{"formula": "m-HfO2", "case": "point defect Cd_{Hf}, lowest-energy configuration for each charge state", "xc": "HSE06 hybrid DFT", "remark": "not checked against measurements", "formation energy relative to the unstrained crystal at -1.5% hydrostatic volume strain, defect charge 0 [meV]": 148, "formation energy relative to the unstrained crystal at +1.5% hydrostatic volume strain, defect charge 0 [meV]": -140, "change in defect formation energy at -2% biaxial strain in the (001) plane for charge state 0 [meV]": 331, "change in defect formation energy at +2% biaxial strain in the (001) plane for charge state 0 [meV]": -380, "formation energy change ΔE_form of the defect in charge state 0 (uniaxial stress ∥ [100], -1% strain) [meV]": 81, "formation energy change ΔE_form of the defect in charge state 0 (uniaxial stress ∥ [100], +1% strain) [meV]": -83}
{"formula": "C", "sg": "Fd-3m", "case": "B on C's site next to B on C's site, in its lowest form at each charge", "xc": "HSE06 hybrid DFT", "formation energy relative to the unstrained crystal at -1.5% hydrostatic volume strain, defect charge 0 [meV]": 190, "formation energy relative to the unstrained crystal at +1.5% hydrostatic volume strain, defect charge 0 [meV]": -190, "strain-induced change in formation energy of the defect in charge state 0, most favourable orientation, (001) biaxial strain of -2% [meV]": 386, "strain-induced change in formation energy of the defect in charge state 0, most favourable orientation, (001) biaxial strain of +2% [meV]": -491, "E_form(ε = -1%) − E_form(ε = 0), uniaxial σ ∥ [110], q = 0, lowest-energy orientation [meV]": 69, "E_form(ε = +1%) − E_form(ε = 0), uniaxial σ ∥ [110], q = 0, lowest-energy orientation [meV]": -134}
{"formula": "MgO", "sg": "Fm-3m", "case": "Na_{Mg}-V_{O} complex, lowest-energy configuration for each charge state", "xc": "HSE06 hybrid DFT", "remark": "not checked against measurements", "ΔEf (q = +1, EF = E_VBM) at a hydrostatic volume change ΔV/V0 = -1.5% [meV]": 125, "ΔEf (q = +1, EF = E_VBM) at a hydrostatic volume change ΔV/V0 = +1.5% [meV]": -128, "formation energy relative to the unstrained crystal at -2% biaxial strain in the (001) plane, most stable orientation, defect charge +1, Fermi energy at the valence band edge [meV]": 224, "formation energy relative to the unstrained crystal at +2% biaxial strain in the (001) plane, most stable orientation, defect charge +1, Fermi energy at the valence band edge [meV]": -307, "strain-induced shift in formation energy for the lowest-energy defect orientation, uniaxial stress along [110], -1% strain, q = +1, EF = E_VBM [meV]": 73, "strain-induced shift in formation energy for the lowest-energy defect orientation, uniaxial stress along [110], +1% strain, q = +1, EF = E_VBM [meV]": -37}
{"formula": "zinc blende GaP", "case": "point defect V_{Ga}, lowest-energy configuration for each charge state", "xc": "HSE06 hybrid DFT", "remark": "not checked against measurements", "ΔEf (q = -3, EF = E_VBM) at a hydrostatic volume change ΔV/V0 = -1.5% [meV]": -107, "ΔEf (q = -3, EF = E_VBM) at a hydrostatic volume change ΔV/V0 = +1.5% [meV]": 85, "formation energy relative to the unstrained crystal at -2% biaxial strain in the (001) plane, most stable orientation, defect charge -3, Fermi energy at the valence band edge [meV]": -437, "formation energy relative to the unstrained crystal at +2% biaxial strain in the (001) plane, most stable orientation, defect charge -3, Fermi energy at the valence band edge [meV]": -312, "strain-induced shift in formation energy for the lowest-energy defect orientation, uniaxial stress along [110], -1% strain, q = -3, EF = E_VBM [meV]": -222, "strain-induced shift in formation energy for the lowest-energy defect orientation, uniaxial stress along [110], +1% strain, q = -3, EF = E_VBM [meV]": -71}
{"formula": "alpha-Al2O3", "sg": "R-3c", "case": "point defect W_{i}, lowest-energy configuration for each charge state", "xc": "HSE06 hybrid DFT", "remark": "the supercell may bias an open shell's anisotropy; not checked against measurements", "ΔEf (q = +1, EF = E_VBM) at a hydrostatic volume change ΔV/V0 = -1.5% [meV]": 486, "ΔEf (q = +1, EF = E_VBM) at a hydrostatic volume change ΔV/V0 = +1.5% [meV]": -476, "E_form(ε_biax = -2%) − E_form(ε_biax = 0), (001) plane, q = +1, EF = EV [meV]": 1010, "E_form(ε_biax = +2%) − E_form(ε_biax = 0), (001) plane, q = +1, EF = EV [meV]": -790, "strain-induced shift in formation energy for the lowest-energy defect orientation, uniaxial stress along [100], -1% strain, q = +1, EF = E_VBM [meV]": 163, "strain-induced shift in formation energy for the lowest-energy defect orientation, uniaxial stress along [100], +1% strain, q = +1, EF = E_VBM [meV]": -164}
{"formula": "3C-SiC", "case": "point defect Nb_{Si}, lowest-energy configuration for each charge state", "xc": "HSE06 hybrid DFT", "remark": "not checked against measurements", "ΔEf (q = +1, EF = E_VBM) at a hydrostatic volume change ΔV/V0 = -1.5% [meV]": 157, "ΔEf (q = +1, EF = E_VBM) at a hydrostatic volume change ΔV/V0 = +1.5% [meV]": -151, "E_form(ε_biax = -2%) − E_form(ε_biax = 0), (001) plane, q = +1, EF = EV [meV]": 343, "E_form(ε_biax = +2%) − E_form(ε_biax = 0), (001) plane, q = +1, EF = EV [meV]": -136, "ΔEf (q = +1, EF = E_VBM) at -1% strain under uniaxial stress along [110] [meV]": 137, "ΔEf (q = +1, EF = E_VBM) at +1% strain under uniaxial stress along [110] [meV]": -36}
{"formula": "beta-Si3N4", "sg": "P63/m", "case": "Cr on Si's site, in its lowest form at each charge", "xc": "HSE06 hybrid DFT", "remark": "the supercell may bias an open shell's anisotropy; not checked against measurements", "ΔEf (q = -1, EF = E_VBM) at a hydrostatic volume change ΔV/V0 = -1.5% [meV]": 183, "ΔEf (q = -1, EF = E_VBM) at a hydrostatic volume change ΔV/V0 = +1.5% [meV]": -182, "E_form(ε_biax = -2%) − E_form(ε_biax = 0), (001) plane, q = -1, EF = EV [meV]": 167, "E_form(ε_biax = +2%) − E_form(ε_biax = 0), (001) plane, q = -1, EF = EV [meV]": -241, "strain-induced shift in formation energy for the lowest-energy defect orientation, uniaxial stress along [100], -1% strain, q = -1, EF = E_VBM [meV]": 5, "strain-induced shift in formation energy for the lowest-energy defect orientation, uniaxial stress along [100], +1% strain, q = -1, EF = E_VBM [meV]": -58}
{"formula": "diamond-cubic Ge", "sg": "Fd-3m", "case": "P on Ge's site next to interstitial H, in its lowest form at each charge", "xc": "HSE06 hybrid DFT", "formation energy relative to the unstrained crystal at -1.5% hydrostatic volume strain, defect charge 0 [meV]": 12, "formation energy relative to the unstrained crystal at +1.5% hydrostatic volume strain, defect charge 0 [meV]": -14, "strain-induced change in formation energy of the defect in charge state 0, most favourable orientation, (001) biaxial strain of -2% [meV]": 11, "strain-induced change in formation energy of the defect in charge state 0, most favourable orientation, (001) biaxial strain of +2% [meV]": -33, "E_form(ε = -1%) − E_form(ε = 0), uniaxial σ ∥ [110], q = 0, lowest-energy orientation [meV]": -13, "E_form(ε = +1%) − E_form(ε = 0), uniaxial σ ∥ [110], q = 0, lowest-energy orientation [meV]": -26}
{"formula": "wurtzite AlN", "case": "Mg_{Al}-Si_{Al} complex, lowest-energy configuration for each charge state", "xc": "HSE06 hybrid DFT", "remark": "not checked against measurements", "formation energy relative to the unstrained crystal at -1.5% hydrostatic volume strain, defect charge 0 [meV]": 20, "formation energy relative to the unstrained crystal at +1.5% hydrostatic volume strain, defect charge 0 [meV]": -21, "change in defect formation energy at -2% biaxial strain in the (001) plane for charge state 0 [meV]": 59, "change in defect formation energy at +2% biaxial strain in the (001) plane for charge state 0 [meV]": -77, "E_form(ε = -1%) − E_form(ε = 0), uniaxial σ ∥ [100], q = 0, lowest-energy orientation [meV]": 6, "E_form(ε = +1%) − E_form(ε = 0), uniaxial σ ∥ [100], q = 0, lowest-energy orientation [meV]": -23}
{"formula": "diamond cubic Si", "case": "As_{Si}-V_{Si} complex, lowest-energy configuration for each charge state", "xc": "HSE06 hybrid DFT", "ΔEf (q = +1, EF = E_VBM) at a hydrostatic volume change ΔV/V0 = -1.5% [meV]": -121, "ΔEf (q = +1, EF = E_VBM) at a hydrostatic volume change ΔV/V0 = +1.5% [meV]": 89, "formation energy relative to the unstrained crystal at -2% biaxial strain in the (001) plane, most stable orientation, defect charge +1, Fermi energy at the valence band edge [meV]": -423, "formation energy relative to the unstrained crystal at +2% biaxial strain in the (001) plane, most stable orientation, defect charge +1, Fermi energy at the valence band edge [meV]": 181, "strain-induced shift in formation energy for the lowest-energy defect orientation, uniaxial stress along [110], -1% strain, q = +1, EF = E_VBM [meV]": -114, "strain-induced shift in formation energy for the lowest-energy defect orientation, uniaxial stress along [110], +1% strain, q = +1, EF = E_VBM [meV]": 12}
{"formula": "hexagonal GaN", "case": "point defect Sb_{Ga}, lowest-energy configuration for each charge state", "xc": "HSE06 hybrid DFT", "remark": "not checked against measurements", "ΔEf (q = +2, EF = E_VBM) at a hydrostatic volume change ΔV/V0 = -1.5% [meV]": 138, "ΔEf (q = +2, EF = E_VBM) at a hydrostatic volume change ΔV/V0 = +1.5% [meV]": -133, "E_form(ε_biax = -2%) − E_form(ε_biax = 0), (001) plane, q = +2, EF = EV [meV]": 432, "E_form(ε_biax = +2%) − E_form(ε_biax = 0), (001) plane, q = +2, EF = EV [meV]": -128, "ΔEf (q = +2, EF = E_VBM) at -1% strain under uniaxial stress along [100] [meV]": 145, "ΔEf (q = +2, EF = E_VBM) at +1% strain under uniaxial stress along [100] [meV]": 2}
{"formula": "Si2N2O", "sg": "Cmc21", "case": "V_{Si}-H_{i} complex, lowest-energy configuration for each charge state", "xc": "HSE06 hybrid DFT", "remark": "the supercell may bias an open shell's anisotropy; not checked against measurements", "ΔEf (q = -2, EF = E_VBM) at a hydrostatic volume change ΔV/V0 = -1.5% [meV]": 95, "ΔEf (q = -2, EF = E_VBM) at a hydrostatic volume change ΔV/V0 = +1.5% [meV]": -100, "E_form(ε_biax = -2%) − E_form(ε_biax = 0), (001) plane, q = -2, EF = EV [meV]": 152, "E_form(ε_biax = +2%) − E_form(ε_biax = 0), (001) plane, q = -2, EF = EV [meV]": -249, "ΔEf (q = -2, EF = E_VBM) at -1% strain under uniaxial stress along [100] [meV]": 65, "ΔEf (q = -2, EF = E_VBM) at +1% strain under uniaxial stress along [100] [meV]": -84}